Simulation summary

- ordered InGa0.5Al0.5O3 [Cm]: LDA calculated band gap 1.41 eV
- BaPbZr2O6 [P4/mmm]: B3LYP calculated band gap 4.94 eV
- Th2Pd [I4/mcm], same cell size and shape as Th2Cu: r²SCAN lowest optical phonon at the zone centre (negative if imaginary) 64.40 cm⁻¹
- ZnTe [F-43m], +2.4% biaxial strain in the (001) plane: PBE+D3(BJ) calculated band gap 1.09 eV [measured: unstrained ZnTe (cubic, F-43m): band gap 2.25 eV (300 K)]
- CdFeO2 [P4/mmm], external pressure of 4.5 GPa: GGA-PBEsol magnetic moment 0.78 μB/atom
- ordered SrCl0.4Br1.6 [P4/n]: PET-OMAD-S (machine-learned potential) volume 29.8 Å³/atom
- SbBN2 [P3m1], same cell size and shape as AlBN2: GGA-PBEsol density of states within about 0.2 eV of the Fermi level 0.187 states/eV per atom, mean Fermi velocity 4.415 10⁵ m/s
- MgGa2GeN4 [I-4]: GLLB-SC calculated band gap 3.45 eV
- Ge3Pb2C3 [P3m1]: GGA-PBEsol density 8.198 g/cm³, mean distance to the nearest neighbour 2.085 Å, lattice constant a 3.031 Å, lattice constant c 17.02 Å, mean distance from the Pb site to its first shell of neighbours 2.859 Å
- cesium hexaiodostannate(IV) double perovskite: HSEsol calculated band gap 0.90 eV
- ordered In0.75Ga0.25Se [I-42m], -0.5% biaxial strain parallel to (001): LDA (remark: without LO-TO splitting) highest zone-center phonon 255 cm-1
- ordered In0.5Al0.5P0.5Sb0.5 [R3m], +3% biaxial strain parallel to (0001): SevenNet-0 (machine-learned potential) volume 28.4 Å³/atom